Simulation summary

With HSEsol, we obtain for tetragonal LiCu$_7$In$_8$Te$_{16}$ (I-4) a crystal density of 5.96 g/cm3 and an energy relative to competing phases of 2 meV per atom.

With r2SCAN+rVV10, we obtain for monoclinic YAgTe$_2$ (Cm) a crystal density of 6.12 g/cm3 and a cohesive energy per atom of 4.14 eV atom⁻¹. When YAgTe2 (trigonal, CuScS2 type, P3m1) is measured, the density is 6.6 g/cm³ (X-ray).

Calculations on tetragonal LaPt$_2$Si$_2$ (P4/nmm) with DFT-r2SCAN yield a crystal density of 10.62 g/cm3, an energy relative to competing phases of -83 meV per atom, a cohesive energy per atom of 6.11 eV atom⁻¹ and a DOS(E$_F$) of 0.49 per eV per atom.

With DFT-r2SCAN, we obtain for Ho3CO2 (C2/c) a crystal density of 10.44 g/cm3, an energy relative to competing phases of -24 meV per atom and a DOS(E$_F$) of 0.18 per eV per atom.

With r2SCAN+rVV10, we obtain for triclinic Ca$_{16}$Mg$_7$WBi$_{16}$ (P1) a crystal density of 5.87 g/cm3, an energy relative to competing phases of 93 meV per atom and a cohesive energy per atom of 3.22 eV atom⁻¹.

With DFT-r2SCAN, we obtain for tetragonal CsMn$_2$P$_2$ (I4/mmm) a crystal density of 4.15 g/cm3, an energy relative to competing phases of -26 meV per atom, a cohesive energy per atom of 3.47 eV atom⁻¹ and a DOS(E$_F$) of 0.76 per eV per atom.

Calculations on orthorhombic Y$_4$Pt$_3$Si (Pmm2) with DFT-r2SCAN yield a crystal density of 9.02 g/cm3, an energy relative to competing phases of 18 meV per atom, a cohesive energy per atom of 6.00 eV atom⁻¹ and a DOS(E$_F$) of 0.62 per eV per atom.

Calculations on Hf2C (R-3m) with DFT-r2SCAN yield a crystal density of 12.50 g/cm3, a cohesive energy per atom of 7.52 eV atom⁻¹ and a DOS(E$_F$) of 0.651 per eV per atom.

Calculations on CdBe4Te5 (I-4m2) with DFT-r2SCAN yield a crystal density of 5.25 g/cm3, an energy relative to competing phases of 37 meV per atom and a cohesive energy per atom of 3.21 eV atom⁻¹.

With DFT-r2SCAN, we obtain for orthorhombic Ca$_{24}$NiSc$_{12}$O$_{36}$ (Pmmm) (non-spin-polarized) a crystal density of 3.80 g/cm3, a cohesive energy per atom of 5.84 eV atom⁻¹ and a DOS(E$_F$) of 0.262 per eV per atom.

With r2SCAN+rVV10, we obtain for Cd3Te2S (Cc) a crystal density of 5.56 g/cm3, an energy relative to competing phases of 18 meV per atom and a cohesive energy per atom of 2.60 eV atom⁻¹.

Calculations on tetragonal NpPt$_2$Zn$_4$ (P4$_2$/mnm) with DFT-r2SCAN yield a crystal density of 12.34 g/cm3, an energy relative to competing phases of -48 meV per atom, a cohesive energy per atom of 3.74 eV atom⁻¹ and a DOS(E$_F$) of 0.36 per eV per atom.